Relaxed structures from a DFT study of La on Zr's site next to a vacancy of O in ZrO2 (P21/c); on the O site with 3 Zr at a mean 2.09 Å

They can include metastable forms, forms that only their symmetry keeps from distorting, and reference structures, such as a clean host or a free molecule. Many lattices were held, and may come from another functional. Learned potentials proposed many of the starting structures, and made any amorphous part.

A supercell with the defect (1 La, 95 O and 47 Zr atoms, net moment 1 μB), relaxed in HSE06:
143
Lattice="-4.2917 -10.4497 -5.2508 4.2917 -10.4497 5.2508 -11.1685 5.2249 5.2802" pbc="T T T"
Zr -3.355 -10.22 -3.716
O -4.959 -9.119 -2.729
O -4.509 -11.793 -2.462
O -4.505 -6.589 -2.508
O -7.734 -9.492 -1.906
O -2.633 -14.796 -1.821
O -2.611 -9.549 -1.837
O -2.651 -4.376 -1.826
Zr -6.056 -10.675 -1.52
Zr -6.065 -5.47 -1.532
Zr -3.827 -13.285 -1.094
Zr -8.966 -8.059 -1.098
Zr -3.819 -8.065 -1.093
O -2.071 -17.498 -0.884
O -2.128 -12.169 -0.795
O -7.273 -12.143 -0.77
O -12.414 -6.932 -0.778
O -7.264 -6.938 -0.779
O -2.108 -6.943 -0.779
O -5.388 -14.422 -0.107
O -0.237 -14.391 -0.139
O -10.528 -9.176 -0.116
O -5.373 -9.19 -0.106
O -0.248 -9.181 -0.147
O -10.511 -3.954 -0.106
O -5.42 -3.988 -0.109
O -0.23 -3.967 -0.119
O -0.065 -19.482 0.009
O -4.93 -11.73 0.147
O -10.074 -6.494 0.134
O -4.929 -6.516 0.122
O -3.057 -13.966 0.804
O -8.186 -8.756 0.778
O -3.033 -8.748 0.797
O -3.087 -3.567 0.834
O -13.239 -3.543 0.815
O -8.205 -3.5 0.819
Zr -1.309 -18.087 1.085
Zr -1.35 -12.866 1.09
Zr -6.501 -12.837 1.118
Zr -11.641 -7.623 1.106
Zr -6.496 -7.622 1.109
Zr -1.347 -7.597 1.095
Zr -11.612 -2.388 1.138
Zr -6.501 -2.391 1.123
Zr -1.358 -2.425 1.119
Zr 0.832 -10.266 1.403
Zr -4.252 -15.453 1.544
Zr 0.916 -15.449 1.52
Zr -9.395 -10.231 1.546
Zr -4.238 -10.234 1.535
Zr -9.394 -5.01 1.547
Zr -4.278 -5.024 1.537
Zr 0.917 -4.991 1.514
Zr -4.236 0.205 1.518
O -2.568 -16.63 1.81
O -2.517 -11.34 1.836
O -7.68 -6.117 1.84
O -7.689 -0.882 1.845
O -7.686 -11.353 1.864
O -12.826 -6.131 1.864
O -2.557 -6.141 1.85
O -2.551 -0.934 1.856
O -0.679 -14.354 2.491
O -5.807 -14.325 2.52
O -10.961 -9.1 2.519
O -5.798 -9.108 2.518
O -0.566 -9.088 2.535
O -10.942 -3.881 2.534
O -5.824 -3.879 2.522
O -0.665 -3.89 2.515
O -5.803 1.341 2.506
O -0.199 -11.797 2.737
O -0.224 -6.539 2.739
O -5.357 -17.019 2.756
O -5.346 -11.788 2.769
O -10.491 -11.734 2.783
O -10.496 -6.571 2.756
O -5.36 -6.579 2.758
O -10.499 -1.341 2.784
O -5.358 -1.335 2.758
O -8.609 -14.766 3.437
O -3.478 -14.789 3.418
O -8.615 -9.542 3.418
O -3.46 -9.548 3.428
O -3.498 -4.334 3.438
O -8.643 0.916 3.438
O -8.642 -4.342 3.468
Zr -6.921 -15.89 3.748
Zr -12.075 -10.665 3.746
Zr -6.897 -10.651 3.745
Zr -1.766 -10.69 3.734
Zr -12.083 -5.463 3.727
Zr -6.922 -5.447 3.748
Zr -1.798 -5.426 3.725
Zr -6.937 -0.209 3.733
Zr -12.081 -0.217 3.751
Zr -4.673 -13.284 4.166
Zr 0.448 -13.33 4.174
Zr -9.756 -13.242 4.181
Zr -9.818 -8.069 4.157
Zr -4.675 -8.054 4.164
Zr 0.385 -7.987 4.151
Zr -9.826 -2.827 4.182
Zr -4.685 -2.83 4.169
Zr -9.864 2.431 4.169
O -8.102 -6.965 4.446
O 2.123 -12.323 4.518
O -2.955 -12.175 4.464
O -8.089 -12.126 4.5
O -2.952 -6.947 4.474
O -8.117 -1.723 4.466
O -1.087 -9.177 5.143
O -6.251 -3.949 5.143
O -6.235 -9.168 5.15
O -10.977 -6.514 5.349
O -10.964 -11.676 5.403
O -5.759 -11.708 5.395
O -0.643 -11.73 5.381
O -5.783 -6.48 5.368
O -0.612 -6.52 5.377
O -10.942 -1.274 5.404
O -5.789 -1.261 5.387
O -10.918 3.918 5.494
O 1.383 -8.948 5.802
O -3.906 -3.508 6.047
O -9.067 -8.744 6.056
O -3.914 -8.725 6.062
O -9.093 -3.484 6.142
O -9.06 1.72 6.065
Zr -7.363 -7.584 6.375
Zr -2.223 -7.615 6.377
Zr -7.344 -2.365 6.372
Zr -5.119 -10.211 6.806
Zr -5.115 -5 6.8
O -8.645 -6.116 6.977
O -8.547 -11.357 7.116
O -3.381 -6.103 7.092
O -8.531 -0.862 7.087
O -6.576 -3.759 7.748
O -6.702 -9.112 7.782
O -6.188 -6.587 7.96
La -7.956 -5.277 9.075
